* amorphous InGaZnO4 (cooled at 3 K/ps), O atom (bonded to 2 In, 1 Ga and 1 Zn; 3.18 Å from the defect) at an O vacancy (charge +2; the missing O was bonded to 1 In, 1 Ga and 1 Zn; nearest metals Zn at 2.3 Å, Zn at 2.8 Å, Ga at 3.0 Å, Ga at 3.0 Å and In at 3.2 Å): r2SCAN meta-GGA (remark: not checked against measurements; a learned potential made the glass; without the cell's charged background, about 0.2 eV higher per unit of positive charge; with the core hole its sign may differ) O 1s binding energy shift in the initial-state approximation, relative to the O mean in the pristine film 0.11 eV, change in the atom's initial-state O 1s binding energy on introducing the defect 0.18 eV
* T-phase (P42/nmc) ZrO2 (001) film with 2 layers of metal ions and vacuum on both sides, bare slab, Miller indices for a 3.6 × 3.6 × 5.2 Å cell: r2SCAN+rVV10 (remark: not checked against measurements) average nearest-neighbour bond length in cation plane 1 counted inwards from the surface (mean of upper and lower faces) 2.027 Å